SnCl₂ + HBr → SnBrCl + HCl TS (protolysis, gas phase), on the singlet surface by ωB97X-D3(BJ) => Sn-Cl distance (breaking bond) 2.56 Å, Sn-Cl Mayer bond order (breaking bond) 0.61, H-Br distance (breaking bond) 1.63 Å, H-Br Mayer bond order (breaking bond) 0.56, Sn-Br distance (forming bond) 2.78 Å, Sn-Br Mayer bond order (forming bond) 0.52